Computed values

η-AuSn4 (Ccce, No. 68), Ta as a dilute alloying solute; r²SCAN (remark: it replaces Au; with a chemical potential of -0.29 eV for the replaced atom); ΔH_sol (elemental solute reference): 0.96 eV
silver subfluoride (Ag2F), dilute La-on-Ag substitution; r²SCAN (remark: with a chemical potential of -0.2 eV for the replaced atom); ΔH_sol (elemental solute reference): -4.47 eV
Mn5SiB2 (I4/mcm, No. 140), Al as a dilute alloying solute; r²SCAN (remark: it replaces Si; with a chemical potential of -1.13 eV for the replaced atom); ΔH_sol (elemental solute reference): 0.10 eV
CePd2Si2 (I4/mmm, No. 139), As as a dilute alloying solute; r²SCAN (remark: it replaces Si; with a chemical potential of -1.08 eV for the replaced atom); ΔH_sol (elemental solute reference): -1.35 eV